Crystal  Space group  System  Method  Remark  Result
reaction HfI* + H* → Hf* + HI* on Si-terminated HfSi(210) (axes b < c < a)  -  -  optB88-vdW//rev-vdW-DF2  the same calculation in rev-vdW-DF2 missed its lab check; only an estimate, as no saddle converged  barrier height from the separately adsorbed reactants 2.71 eV
zinc blende AlN with Hf on 12.5% of the cation sites and compensating vacancies on 4.17% of the cation sites  -  stress-free, one quasi-random Al40Hf6N48 cell  PBEsol  the same calculation in HSE06 missed its lab check  calculated band gap (counting any defect levels) 1.70 eV
a-InGaZnO (In:Ga:Zn = 1:2:1)  -  Ga atom (bonded to 4 O; 3.08 Å from the defect) at an O vacancy holding one H (charge -1; as H on metal; the missing O was bonded to 1 In, 2 Ga and 1 Zn; nearest metals Ga at 1.6 Å, In at 1.8 Å, Ga at 2.1 Å, Zn at 2.6 Å and Zn at 3.6 Å)  HSE06 on r²SCAN geometries  such values missed their lab check; a learned potential made the glass; metals trap two of the electrons, and in HSE06 such forms are almost never as stable as charge +1  C_Q(⁷¹Ga) 18.7 MHz
gas-phase ion-pair formation e⁻ + GaMe2(OEt) → GaMe2⁺ + OEt⁻ + e⁻  -  -  CCSD(T)//ωB97X-D3(BJ)  not checked against measurements  0 K thermochemical threshold energy 8.52 eV
the aqueous cleavage of the Y-O bond of Y(OH)2(H2O)-OY(OH)2(H2O) (a cluster model of Y2O3) by H3PO4  -  3 further explicit waters, etchant at 1 mol/L, a path on which the metal first binds the new group  ωB97M-V/C-PCM//B3LYP-D4  this method missed its lab check; the metal has fewer neighbors than in many solids, so may react far more easily than its film; the metal may hold too few waters; ωB97M-V's barriers on metals are below measured ones; forms with a further bridge, which can be much lower, were left out  activation free energy at 25 °C (largest rise from the reactants or any earlier minimum) 71.0 kJ/mol; log10 of the reaction rate per bond in 1/s from the Eyring equation at 25 °C with 1 M etchant 0.4
NH3 at the β-Si3N4(0001) surface, 6.0 Si–H bonds and 6.0 NH per nm²  -  undissociated, 0.67 molecules/nm²  r²SCAN+rVV10  -  q_ads (Bader, net) 0.01 e; adsorbate-induced shift of the vacuum level -0.32 eV
a-InGaZnO4 (6.9 OH/nm²)  -  W atom (bonded to 6 F, and to O of the surface) of intact adsorbed WF6, θ = 0.86 nm⁻²  r²SCAN on r²SCAN+rVV10 geometries  one small patch, and a learned potential made the glass; the surface is metastable, as it has a lower form; a bond of the surface opens; less sure, as electrons probably drifted into a level that the hole pulls down  net Bader charge of the core-ionized tungsten atom, core-hole charge included 3.12 e; extra electrons in the adsorbate's Bader volumes with the core hole relative to the ground state (overestimate of charge transfer) 0.59
a-InGaZnO (In:Ga:Zn = 10:1:1)  -  H atom (neighbours In at 1.90 Å (which has 5 O), In at 2.25 Å (4 O); nearest O at 2.71 and 2.80 Å) at an O vacancy holding one H (charge +1; as H on metal; the missing O was bonded to 3 In; nearest metals In at 2.1 Å, In at 2.3 Å, In at 2.4 Å, In at 2.9 Å and Zn at 3.2 Å)  LAK on r²SCAN geometries  such values missed their lab check, which had only other elements; a learned potential made the glass  ²H QCC (C_Q) 0.034 MHz; η (EFG) 0.62
amorphous Ga-Zn oxide (Ga:Zn = 5:1)  -  O atom (bonded to 3 Ga; to 2 Ga and 1 Zn without the defect; 3.12 Å from the defect) at an O vacancy (charge 0; the missing O was bonded to 3 Ga; nearest metals Ga at 1.6 Å, Ga at 1.6 Å, Ga at 2.3 Å, Ga at 3.3 Å and Ga at 3.7 Å)  r2SCAN  not checked against measurements; a learned potential made the glass; with the core hole its sign may differ  initial-state oxygen 1s core-electron binding energy minus its mean value in the film without defects -0.32 eV; initial-state oxygen 1s core-electron binding energy minus that of the same atom without the defect -0.21 eV
MoO2(CH3)Cl/Mo(111) adsorption system  -  -  rev-vdW-DF2  some starts fell apart, so it may be short-lived  total net Bader charge summed over the adsorbate atoms -2.19 e; Δφ on adsorption at 1.2 nm² per adsorbate 0.15 eV; highest harmonic vibrational frequency of the adsorbate 2825 cm-1
(114)[1-10] symmetric tilt GB of C11b WSi2 with an interstitial C solute  -  0.82 nm² per solute atom  r2SCAN  not checked against measurements  Rice-Wang change in cleavage work per impurity atom (negative when embrittling), impurity at its minimum-energy site on either cleaved surface -1.53 eV; segregation-induced change in ideal work of fracture per unit area, solute at its most stable site on either fracture surface -0.30 J m-2; surface binding energy of the solute with respect to an interstitial site in bulk WSi2, most stable site on either fracture surface, negative for binding -4.56 eV
borosilicate glass with an atomic ratio B:Si = 4:15 (modeled as Si30B8O72)  -  reaction B-O + HF → B-F + H-O of one molecule with one B-O bond, attack at the B of one BO3 unit, 1.38 Å bond picked for low final-state energy, leaving O shared by 2 B with a bridging angle of 130°  r²SCAN+rVV10  barely checked against measurements; the glass is a bond-switching model; probably about 0.2 eV too low, to judge by coupled cluster on molecules  transition-state energy relative to the gas-phase molecule and pristine glass 0.38 eV; activation barrier ΔE‡ referenced to the molecule's most stable precursor state at the bond 0.83 eV
bare Ru(0001)  -  bis(cyclopentadienyl)dimethylhafnium adsorbed on a full inhibitor layer of pyridine (bound by pyridine → pyridine*; 2.5 per nm²), 1.57 nm² cell  r²SCAN+rVV10  not checked against measurements  molecular ΔE_ads (negative for binding) -0.81 eV
gallium phosphide  F-43m  tin on a phosphorus site at a coherent twin boundary (CTB) on (111), rotational twin, -1 charge state, energy zero at its bulk site on the lower-energy side of the polar interface  PBEsol on rescaled r²SCAN geometries (VASP)  not checked against measurements; uncertain by about 0.005 eV from the potential step across the fault  segregation energy in a hexagonally stacked layer 1.2 Å from the fault centre towards the cation face -0.025 eV; relative energy of the site in a cubic-stacked layer 2.0 Å from the fault centre towards the anion-terminated face -0.004 eV
interstitial H near the interface of SiO2 on 4H-SiC(1-100)  -  2.0 Å into the 4H-SiC from interface 1, bonded to 1 C + 1 Si at charge +1, bonded to 1 C at charge -1  TASK  one site in one model; the same calculation in HSE06 missed its lab check  (+1/-1) charge transition level above the VBM of 4H-SiC 1.29 eV
gaseous SiCl3I⁻  -  doublet, anion of: trichloroiodosilane  ωB97X-D3(BJ)  -  shortest central atom–ligand distance d(Si–Cl) 2.105 Å; longest centre–ligand distance r_max(Si–Cl) 2.183 Å; Si–I interatomic distance 2.742 Å; smallest angle between two Si–Cl bonds at the same Si atom 99 deg; largest Cl–Si–Cl bond angle 103 deg; minimum Cl-Si-I angle 99 deg
quartz (silica)  P3221  interstitial C (C_i), q = -2  r2SCAN  -  Bader effective charge of an individual O atom at a distance of 0.7 Å from the defect center -1.34 e; Si Bader charge averaged over 2 atoms of the type with the lower signed value among 2 types 2.2 Å from the defect center 3.07 e; Bader charge of one Si atom 2.2 Å from the defect center (higher value of the 2 types at that distance) 3.24 e; Bader effective charge of an individual O atom at a distance of 2.7 Å from the defect center -1.62 e; average Bader charge of 2 O atoms 2.8 Å from the defect center -1.62 e; average Bader charge of 2 O atoms 3.0 Å from the defect center -1.61 e
CH2CH* → CH2* + CH* on Rh(211)  -  -  harmonic transition-state theory on rev-vdW-DF2  this method missed its lab check on barriers  log10 k_fwd (s⁻¹) at 200 °C 2.9; log10 k_fwd (s⁻¹) at 300 °C 4.6; log10 k_fwd (s⁻¹) at 400 °C 5.8; log10 of the reverse rate constant in s⁻¹ at 300 °C, per site at unit coverages 1.5
silicon-I  -  complex of interstitial Cl and a substitutional Sb atom (Cl_i–Sb_Si), total magnetization (μB): 1 for q = +1, 0 for q = 0, metastable minimum for q = 0  r2SCAN  one charge is never the lowest (negative U); the pair isn't bound at some charges; one vibration describes it poorly; such values missed their lab check  Huang–Rhys factor on the q = +1 potential energy surface, starting from the q = 0 structure 19; ħΩ (charge +1, +1/0 configuration coordinate) 14 meV; ħΩ (charge 0, +1/0 configuration coordinate) 14 meV; FWHM at 0 K of the luminescence from hole capture by a centre of charge 0 0.07 eV
a-InGaZnO (In:Ga:Zn = 2:1:3)  -  Zn atom (bonded to 4 O; 3.72 Å from the defect) at an O vacancy holding one H (charge +1; as H on metal; the missing O was bonded to 2 In and 2 Zn; nearest metals In at 1.9 Å, Zn at 1.9 Å, In at 2.4 Å, Zn at 2.4 Å and Zn at 3.7 Å)  r2SCAN  not checked against measurements; a learned potential made the glass; without the cell's charged background, about 0.2 eV higher per unit of positive charge; with the core hole its sign may differ  initial-state zinc 1s core-electron binding energy minus its mean value in the film without defects 0.30 eV; initial-state zinc 1s core-electron binding energy minus that of the same atom without the defect 0.24 eV
gas-phase ion-pair formation e⁻ + ZrCl(OMe)3 → Zr(OMe)3⁺ + Cl⁻ + e⁻  -  -  r²SCAN-D4//ωB97X-D3(BJ)  not checked against measurements  0 K thermochemical threshold energy 7.46 eV
interstitial H near the interface of HfO2 on In-terminated InP(001)  -  0.1 Å into the amorphous HfO2 from interface 2, the lower cation-terminated (001) face of InP against HfO2, bonded to 1 O at charge +1, bonded to 1 O at charge -1, Fermi level at the VBM of InP, against H2 molecules  HISS  one site in one model; not checked against measurements  defect formation energy E_f for q = +1 -1.75 eV
dimerized Si0.5Ge0.5(100) (2×1) with one Cl adsorbed on every dimer atom  -  recoil ejection of Cl from the surface, Cl coordinated to 1 Si of the surface, topmost atom 0.11 Å higher, Cl kicked straight out along the normal, lateral cell area 1.22 nm², 0 K  r2SCAN  not checked against measurements  unrelaxed removal energy of neutral Cl (all atoms fixed) 4.08 eV
zinc-blende aluminum arsenide  F-43m  C at the Al position (C_Al), defect charge -1, carrier-phonon scattering not included  r²SCAN + T-matrix and Boltzmann transport  this method missed its lab check on dopants that give free carriers; the defect's scattering is probably a little low  300 K lattice thermal conductivity at a defect density of 1E17 cm-3 100 W m-1 K-1; lattice thermal conductivity (LTC) with 1 × 10^18 defects/cm^3 at room temperature 98.1 W m-1 K-1; κ_lat(300 K) at a defect concentration of 1×10¹⁹ cm⁻³ 82.1 W m-1 K-1; κL at room temperature with 1 × 10²⁰ defects/cm³ 40.7 W m-1 K-1; lattice part of the thermal conductivity at room temperature with 1 × 10²¹ defects per cm³ 13.3 W m-1 K-1
the reactant complex of the gas-phase ligand exchange MoOCl3 + SiH3N(CH3)2 → MoO(N(CH3)2)Cl2 + SiH3Cl  -  doublet  ωB97X-D3(BJ)  -  Si-Cl internuclear distance for the bond formed in going from reactants to products 3.06 Å; Mayer bond order of the Si–Cl bond formed in the reaction 0.08
electron-impact dissociative attachment of (CF3)2CHOH gas forming (CF3)2COH and H⁻  -  parent molecule: hexafluoroisopropanol  r²SCAN-D4//ωB97X-D3(BJ)  not checked against measurements  0 K thermochemical threshold energy 3.14 eV
Al2Ti  Cmmm  randomly placed Al atoms on Ti sites, 6.2 per 100 lattice sites, or 19% of the Ti sites  PBEsol  -  typical nearest-neighbor distance d(Ti–Ti) 2.97 Å; typical interatomic distance from titanium to the closest aluminum atom 2.72 Å; typical nearest-neighbor distance d(Al–Al) 2.76 Å
V_O + H near the interface of a-SiO2 on a-InGaZnO4 (model 2)  -  depth in a-InGaZnO4 = 1.2 Å, relative to interface 1  HISS  one site in one model; the defect moves or rebonds away from this site; a nearby site is lower; a lower structure may be missing; the passivant doesn't stay bonded at the defect; an unsure charge correction; its depth differs with its charge; not checked against measurements  binding energy Eb referenced to an isolated H atom, positive for a bound state, for the Fermi level at the valence band maximum of amorphous InGaZnO4 6.71 eV; binding energy of H relative to a free H atom (positive if bound), Fermi level at midgap of amorphous InGaZnO4 4.94 eV
uncovered Mo(110) vs. NH2/NH-terminated amorphous Si3N4 (4.3 and 4.3 per nm² respectively)  -  initial uptake of Mo(CO)6 after the inhibitor 1,3-dimethylimidazol-2-ylidene (100 Pa; a layer with a one-molecule gap in each cell wherever it stays), P_prec = 10 Pa  transition-state theory on rev-vdW-DF2//r²SCAN+rVV10 (no better than guessing on published processes)  this method missed its lab check on sticking probabilities; first steps on ideal surfaces, not a film's selectivity; one patch of a glass that a learned potential made; the slab has a lower form; this approach missed its lab check on selectivity; uptake on Mo(110) is rough  log10(R_Mo(110)/R_Si3N4) for uptake at 150 °C 13.2; log10(R_Mo(110)/R_Si3N4) for uptake at 250 °C 11.5; log10(R_Mo(110)/R_Si3N4) for uptake at 350 °C 10.3
gaseous AlOBr  -  name: bromooxoaluminium  binary-encounter-Bethe (BEB) theory on Hartree-Fock orbitals with an ωB97M-V threshold  not checked against measurements  total electron impact ionisation cross-section at 70 eV 8.27 Å²; total electron impact ionisation cross-section at 100 eV 7.93 Å²; total electron impact ionisation cross-section at 200 eV 6.18 Å²; total electron impact ionisation cross-section at 500 eV 3.57 Å²; total electron impact ionisation cross-section at 1000 eV 2.15 Å²
AlCl3F(ads) → AlCl3(ads) + F(ads) on IrAl(110) with mixed Al/Ir termination  -  -  RPBE//rev-vdW-DF2  a lower path, on which other bonds change too, may exist; only an estimate, as no saddle converged  energy barrier for the surface reaction from the adsorbed initial state 1.14 eV
a-InGaZnO (In:Ga:Zn = 3:1:2)  -  O atom (neighbours Zn at 1.79 Å (which has 3 O), In at 2.06 Å (5 O), In at 2.06 Å (5 O); 3.19 Å from the defect) at an O vacancy (charge +2; the missing O was bonded to 2 In, 1 Ga and 1 Zn; nearest metals In at 2.1 Å, In at 2.3 Å, Ga at 2.4 Å, Zn at 2.9 Å and Ga at 3.3 Å), broadening of 1 eV, energy axis shifted so the ZnO peak matches experiment  r²SCAN with half a core hole  such values missed their lab check; a learned potential made the glass; includes a lasting rearrangement of the glass  oxygen K-edge photoabsorption onset (defined by σ reaching 0.25 Mb) 531.53 eV; center of mass of the O K-edge XAS spectrum between 528 and 548 eV 538.71 eV; energy position of peak 1 of 3 in the O K-edge X-ray absorption near-edge structure 533.5 eV; O K-edge absorption peak energy (2nd of 3 peaks) 534.9 eV; O K-edge absorption peak energy (3rd of 3 peaks) 540.7 eV